First-principles data

We ran r2SCAN meta-GGA on the Y-Ag-Au compound Y2Ag2Au [I4/mmm] and found that its colour CIELAB (L*) is 74, its colour CIELAB (a*) is 4, its colour CIELAB (b*) is 7 and its colour CIELAB (C*) is 8. When the Mg-Al-Sn compound Mg5AlSn4 [P4/mmm] is calculated with r2SCAN meta-GGA, the colour CIELAB (L*) is 90, the colour CIELAB (a*) is -1, the colour CIELAB (b*) is -2 and the colour CIELAB (C*) is 3. We ran r2SCAN meta-GGA on the Sc-Ni-Rh compound Sc4Ni3Rh [Pmmm] and found that its colour CIELAB (L*) is 66, its colour CIELAB (a*) is 10, its colour CIELAB (b*) is 1 and its colour CIELAB (C*) is 10. When Y2ScGe2 [P4/mbm] is calculated with r2SCAN meta-GGA, the colour CIELAB (L*) is 73, the colour CIELAB (a*) is -1, the colour CIELAB (b*) is 1 and the colour CIELAB (C*) is 2.